DFT results

DFT-PBEsol predicts that BaGeAs2O8 in C2/m has a heat of formation of -1.78 eV/atom.

PBEsol+D3(BJ) predicts that Cd5SSe4 in I-4 (remark: doubtful: it includes the strain energy of another functional's geometry) has a heat of formation of -0.50 eV/atom.